Within r²SCAN+rVV10, atomic N adsorbed on hydroxylated wurtzite ZnO(10-10), with 3.0 terminal OH, 3.0 bridging OH and 3.0 H2O per nm² (coverage 0.75 per nm²) (remark: at best metastable, as a reacted form is lower in r2SCAN+rVV10; a bond of the surface opens) is found to have an adsorbate net charge from Bader analysis of -0.43 e, a change in vacuum level on adsorption of 0.16 eV and an absolute Hirshfeld spin moment of the adsorbate of 0.75 μB.

Within r²SCAN+rVV10, MeNH2 adsorbed on hydroxylated monoclinic ZrO2(-111), with 4.5 bridging OH per nm² (molecular adsorption, coverage 0.75 nm⁻²) (remark: a bond of the surface opens) is found to have an adsorbate net charge from Bader analysis of 0.08 e and a change in vacuum level on adsorption of -0.28 eV.